Calculated properties

An In atom (bonded to 6 O; 2.89 Å from the defect) at interstitial H (charge -1; as a hydroxyl; nearest metals Ga at 2.5 Å, In at 2.6 Å, In at 2.9 Å, Ga at 3.0 Å and In at 3.1 Å) in amorphous indium gallium oxide with an atomic In:Ga ratio of 3:1 was studied in r2SCAN (remark: such values missed their lab check, which had only other elements; a learned potential made the glass; metals trap two of the electrons, and in HSE06 such forms are almost never as stable as charge +1; the sign means little, as η is near 1), where its quadrupole coupling C_Q of ¹¹⁵In equals -152 MHz and its field-gradient asymmetry η equals 0.92. Within LAK on r2SCAN geometries, an In atom (bonded to 6 O; to 5 O without the defect; 2.84 Å from the defect) at interstitial H (charge -1; as a hydroxyl; nearest metals In at 2.5 Å, In at 2.8 Å, In at 2.8 Å, Ga at 2.8 Å and Zn at 2.9 Å) in amorphous In-Ga-Zn-O (In:Ga:Zn = 10:1:1) (remark: such values missed their lab check, which had only other elements; a learned potential made the glass; it may ionize in a larger cell; metals trap two of the electrons, and in HSE06 such forms are almost never as stable as charge +1; includes a lasting rearrangement of the glass) is found to have a quadrupole coupling C_Q of ¹¹⁵In of -98 MHz. An In atom (bonded to 6 O at 2.03 to 2.27 Å) in a-InGaZnO$_{4}$ (cooling rate 270 K/ps) (quenched, defect-free, sample ID 3) was studied in r2SCAN with semicore states (remark: such values missed their lab check, which had only other elements; a learned potential made the glass), where its quadrupole coupling C_Q of ¹¹⁵In equals 241 MHz. Within r2SCAN, an In atom (bonded to 6 O; 3.80 Å from the defect) at an O vacancy (charge +2; the missing O was bonded to 3 In; nearest metals In at 2.1 Å, In at 2.3 Å, In at 2.9 Å, Zn at 2.9 Å and Zn at 3.1 Å) in amorphous indium zinc oxide with an atomic In:Zn ratio of 1:5 (remark: such values missed their lab check, which had only other elements; a learned potential made the glass; includes a lasting rearrangement of the glass) is found to have a quadrupole coupling C_Q of ¹¹⁵In of -138 MHz and a field-gradient asymmetry η of 0.53.